First-principles data

Q: What does TM give for Ag2SnTe3 (space group Fdd2) (remark: doubtful: the k-points may have missed a band edge, or a crossing of bands)?
A: The calculated energy separation between the highest filled and lowest empty states is 0.050 eV.

Q: What does MACE-MPA-0 (machine-learned potential) give for the (100) Sr<sub>2</sub>HgAsSb surface (space group No. 36) (film 6.9 angstroms in thickness)?
A: The surface formation energy is 0.57 J m⁻².

Q: What does r2SCAN give for the (111) IrRh<sub>3</sub> surface (space group No. 221) (film 10.9 angstroms in thickness)?
A: The work function φ is 5.24 eV.

Q: What does r2SCAN give for the (110) CaSc<sub>4</sub>Ga<sub>5</sub> surface (space group No. 123) (film 4.8 angstroms in thickness)?
A: The work function φ is 3.56 eV.

Q: What does MACE-MPA-0 (machine-learned potential) give for Nb<sub>2</sub>FePd (space group No. 123) (remark: without LO-TO splitting)?
A: The highest-frequency Γ mode without LO–TO splitting is 188 1/cm.

Task: estimate the r2SCAN+D3(BJ) result for Hf<sub>3</sub>S<sub>4</sub>SeTe (space group No. 8).
Answer: formation energy -1.67 eV/atom

Task: estimate the PET-OMAD-S+D3(BJ) (machine-learned potential) result for the point defect As<sub>S</sub> (site 2 of 6) in ordered WS<sub>1.5</sub>Te<sub>0.5</sub> (space group No. 156) (1/18 substitution).
Answer: ΔE<sub>sub</sub> 1.58 eV

Task: estimate the r2SCAN result for Ti2Fe2CoIrIn2 (space group P-4m2).
Answer: density 10.05 g/cm3, average nearest-neighbor distance ⟨d<sub>NN</sub>⟩ 2.621 Å, mean nearest-neighbour (NN) distance of iridium for a coordination number of 8 2.667 Å and mean nearest-neighbour (NN) distance of cobalt for a coordination number of 8 2.619 Å

Q: What does r2SCAN give for Ag<sub>2</sub>Si<sub>4</sub>BiAs<sub>5</sub> (space group No. 1)?
A: The formation energy is 0.06 eV/atom.

Task: estimate the optPBE-vdW result for a two-dimensional crystal of TeSe<sub>2</sub> (space group No. 166) (1-layer).
Answer: electron affinity χ 5.30 eV

Task: estimate the AM05 result for GaAl<sub>5</sub>As<sub>5</sub>Sb (space group No. 6).
Answer: calculated largest eigenvalue gap in the neighborhood of the Fermi level 0.850 eV and calculated energy separation between the highest filled and lowest empty states 0.850 eV

Task: estimate the PET-MAD-S 1.6 (machine-learned potential) result for Cd substituting for Ag in Ag2SnSSe2 (space group Cm) (1 in 12).
Answer: ΔE<sub>sub</sub> -0.95 eV

Task: estimate the PBEsol result for the (11-20) CuIrS<sub>2</sub> surface (space group No. 166) (film 3.6 angstroms in thickness).
Answer: surface formation energy 0.90 J m⁻²

Q: What does LDA give for the (010) face of ZnTiO<sub>3</sub> (zinc metatitanate) (space group No. 36) (film 13.7 angstroms in thickness)?
A: The E<sub>vac</sub> − E<sub>VBM</sub> is 6.39 eV.

Q: What does HISS give for the (110) La<sub>2</sub>RhPdGe<sub>4</sub> surface (space group No. 38) (film 7.7 angstroms in thickness)?
A: The calculated bandgap energy is 0.00 eV.

Task: estimate the rev-vdW-DF2 result for Sr<sub>4</sub>Zn<sub>3</sub>Ga (space group No. 25).
Answer: mean density of states in a window of roughly ±0.4 eV centred on E<sub>F</sub> 0.811 states/eV per atom

Task: estimate the PBEsol result for the point defect Cd<sub>Mo</sub> in tetragonal barium molybdate (1/4 substitution).
Answer: net μ<sub>spin</sub> per cell 4 Bohr magnetons and largest atomic spin magnetic moment 0.754 Bohr magnetons

Q: What does r2SCAN give for a substitutional Cd impurity at the Sc site in LaScTl2Se4 (space group P2/m, No. 10) (1 of 4 replaced)?
A: The unit-cell parameter a is 7.263 Å, the lattice parameter b is 4.238 Å, the unit-cell parameter c is 7.982 Å, the average of the 6 shortest interatomic distances from the doping site is 2.938 Å and the volume change per atom is -0.168 %.

Q: What does r2SCAN give for the point defect Fe<sub>Pd</sub> in TiPd<sub>2</sub> (space group No. 139) (1/18 substitution)?
A: The ΔE<sub>sub</sub> is 1.25 eV.

Q: What does LDA give for the neutral point defect V<sub>Pd</sub> in AuCu3-type YPd<sub>3</sub> (32-atom supercell, Pd-rich conditions) (remark: doubtful: it includes the strain energy of another functional's geometry)?
A: The E<sub>form</sub> is 1.98 eV.

Q: What does r2SCAN give for La<sub>6</sub>PAs<sub>5</sub> (space group No. 12)?
A: The unit-cell parameter a is 7.569 Å, the lattice parameter b is 13.11 Å, the unit-cell parameter c is 7.568 Å, the density is 5.813 g/cm3, the average nearest-neighbor distance ⟨d<sub>NN</sub>⟩ is 3.073 Å and the ∠(a, c) of the conventional cell is 109.5 °.

Task: estimate the r2SCAN result for Rb<sub>2</sub>AsSnH (space group No. 11).
Answer: harmonic average of the effective mass of holes over crystal directions 0.531 m_0

Q: What does r2SCAN give for the point defect Ti<sub>Ta</sub> in AlB2-type tantalum diboride (space group No. 191) (1/8 substitution)?
A: The unit-cell parameter a is 3.084 Å, the unit-cell parameter c is 3.292 Å, the average of the 12 shortest interatomic distances from the doping site is 2.408 Å and the volume change per atom is -0.816 %.

Task: estimate the PBEsol result for the point defect Nb<sub>Ta</sub> (site 4 of 4) in a sheet of Ta<sub>4</sub>WSe<sub>10</sub> (1/8 substitution).
Answer: mean density of states in a window of roughly ±0.4 eV centred on E<sub>F</sub> 0.503 states/eV per atom

Task: estimate the PBEsol result for YIr<sub>3</sub> (space group No. 12).
Answer: mean density of states in a window of roughly ±0.4 eV centred on E<sub>F</sub> 0.894 states/eV per atom

Task: estimate the LDA result for Tl<sub>2</sub>PdHgCl<sub>6</sub> (space group No. 12) (remark: doubtful).
Answer: CBM effective mass 1.79 m_0

Q: What does PBEsol give for the (100) CoNi<sub>2</sub>Cu surface (space group No. 139) (film 5.2 angstroms in thickness)?
A: The average nearest-neighbor distance ⟨d<sub>NN</sub>⟩ is 2.428 Å, the z<sub>max</sub> − z<sub>min</sub> of the slab's atomic positions is 3.546 Å and the closest atom–atom distance is 2.397 Å.

Q: What does r2SCAN+rVV10 give for a vanadium substitutional on silicon (site 1 of 2) in two-layer pseudowollastonite (calcium metasilicate) (1/6 substitution)?
A: The net μ<sub>spin</sub> per cell is 1 Bohr magnetons and the largest atomic spin magnetic moment is 0.771 Bohr magnetons.

Task: estimate the LDA result for the (10-10) Y<sub>3</sub>PdAl<sub>3</sub>Si<sub>2</sub> surface (space group No. 189) (film 11.8 angstroms in thickness).
Answer: mean density of states in a window of roughly ±0.2 eV centred on E<sub>F</sub> 0.325 states/eV per atom

Task: estimate the HSE03 result for Li substituting for W (6-fold site) in W2As3 (space group C2/m) (1 in 12).
Answer: mean density of states in a window of roughly ±0.4 eV centred on E<sub>F</sub> 0.287 states/eV per atom

Task: estimate the PBEsol result for the point defect In<sub>Ti</sub> in Ti<sub>2</sub>GaC MAX phase (space group No. 194) (1/16 substitution).
Answer: ΔE<sub>sub</sub> 3.48 eV

Q: What does PET-MAD-S 1.6 (machine-learned potential) give for ordered CaAl<sub>1.5</sub>Ga<sub>2.5</sub> (space group No. 21)?
A: The polycrystalline transverse sound velocity is 2.125 km s⁻¹ and the Debye temperature Θ<sub>D</sub> from the average sound velocity is 263.4 K.